We ran PBEsol on SnGeSi4 (Imm2, #44) (biaxial ε∥ = +1%, (001) plane) and found that its volume is 22.8 Å³ per atom.